{"compound": "YMn2PN", "space_group": "Cmcm", "method": "PBEsol", "remark": "doubtful: it relaxed to a cell whose proportions differ from the given one's by over 8%", "compression modulus [GPa]": 211}
{"compound": "LaCeInGe2", "space_group": "Cmmm, No. 65", "method": "MACE-MPA-0 (machine-learned potential)", "compression modulus [GPa]": 60}
{"compound": "V6AlFeN2", "space_group": "Amm2, No. 38", "method": "MACE-MPA-0 (machine-learned potential)", "compression modulus [GPa]": 176}
{"compound": "MgCd2Y4Ag", "space_group": "I4mm, No. 107", "method": "PET-MAD-S 1.6 (machine-learned potential)", "compression modulus [GPa]": 55}
{"compound": "W2RuIr4Cu", "space_group": "P3m1, No. 156", "method": "MACE-MPA-0 (machine-learned potential)", "compression modulus [GPa]": 307}
{"compound": "Cs2CuBrCl6", "space_group": "I4/mmm, No. 139", "method": "PBEsol", "compression modulus [GPa]": 16}
{"compound": "La8Ir3", "space_group": "R-3, No. 148", "method": "MACE-MPA-0 (machine-learned potential)", "compression modulus [GPa]": 28}
{"compound": "YCu2Si2", "space_group": "Fmmm, No. 69", "method": "r2SCAN", "compression modulus [GPa]": 125}
{"compound": "CdZn4S5", "space_group": "Imm2", "method": "PBEsol", "compression modulus [GPa]": 75}
{"compound": "Y6GaSb2", "space_group": "P-62m", "method": "PBEsol", "compression modulus [GPa]": 64}
{"compound": "SiTeI", "space_group": "C2/m, No. 12", "method": "rVV10", "compression modulus [GPa]": 20}
{"compound": "Sr2Pd2Ga", "space_group": "C2/c, No. 15", "method": "MACE-MPA-0 (machine-learned potential)", "compression modulus [GPa]": 43}
{"compound": "Fe5Si", "space_group": "P-3m1, No. 164", "method": "PBEsol", "compression modulus [GPa]": 232}
{"compound": "Nb4Co4Si3Ge", "space_group": "P-43m, No. 215", "method": "MACE-MPA-0 (machine-learned potential)", "compression modulus [GPa]": 197}
{"compound": "Ca2AuGe2", "space_group": "C2/m, No. 12", "method": "PET-MAD-S 1.6 (machine-learned potential)", "compression modulus [GPa]": 56}
{"compound": "GdBiO3", "space_group": "Cm, No. 8", "method": "PBEsol", "compression modulus [GPa]": 60}
{"compound": "Mn3Fe3Co2Ni2", "space_group": "P4mm", "method": "PET-OMat-S (machine-learned potential)", "compression modulus [GPa]": 99}
{"compound": "RhPdAs", "space_group": "P-62m, No. 189", "method": "MACE-MPA-0 (machine-learned potential)", "compression modulus [GPa]": 185}
{"compound": "FePd5Cu6", "space_group": "Immm, No. 71", "method": "EAM (force field)", "compression modulus [GPa]": 142}
{"compound": "Bi4SeTe5", "space_group": "C2/m, No. 12", "method": "PBEsol", "compression modulus [GPa]": 27}
{"compound": "strontium yttrium oxide", "space_group": "Fd-3m, No. 227", "method": "PBEsol", "compression modulus [GPa]": 117}
{"compound": "Rb2TeSeS4", "space_group": "P1, No. 1", "method": "HSE06", "compression modulus [GPa]": 15}
{"compound": "Au2Ag7", "space_group": "P-31m, No. 162", "method": "r2SCAN", "compression modulus [GPa]": 114}
{"compound": "BaTaSbO6", "space_group": "P312, No. 149", "method": "r2SCAN", "compression modulus [GPa]": 95}
{"compound": "Ti6Ru4CuRh", "space_group": "I4/mmm, No. 139", "method": "SevenNet-0 (machine-learned potential)", "compression modulus [GPa]": 178}
{"compound": "rock-salt barium oxide", "space_group": "Fm-3m, No. 225", "method": "AFQMC", "compression modulus [GPa]": 78, "experimental value": "bulk modulus = 70.7 GPa (298 K, adiabatic)"}
{"compound": "Rb2TiBr2Cl4", "space_group": "I4/mmm, No. 139", "method": "PET-OMat-S+D3(BJ) (machine-learned potential)", "compression modulus [GPa]": 15}
{"compound": "CdHg2S3", "space_group": "Cc, No. 9", "method": "PBEsol", "compression modulus [GPa]": 61}
{"compound": "PdPt2NiGe2", "space_group": "P3m1", "method": "MACE-MPA-0 (machine-learned potential)", "compression modulus [GPa]": 144}
{"compound": "Si6CSn5", "space_group": "C2, No. 5", "method": "SevenNet-0 (machine-learned potential)", "compression modulus [GPa]": 63}
{"compound": "ZrTiVSe6", "space_group": "Cm, No. 8", "method": "r²SCAN+D3(BJ)", "compression modulus [GPa]": 34}
{"compound": "Cs2MgBr4", "space_group": "I4/mmm, No. 139", "method": "HSE06", "compression modulus [GPa]": 15}